Simulation summary

crystal  symmetry  theory  formation energy per atom [eV atom⁻¹]
Mn6Co5Ge  Cmmm, no. 65  DFT-r2SCAN  -0.19
TiW  Pm-3m, no. 221  DFT-r2SCAN  0.14
Sc2Cu3Si  P63/mmc, no. 194  DFT-r2SCAN  -0.46
TaRuB  Pmma, no. 51  DFT-r2SCAN  -0.67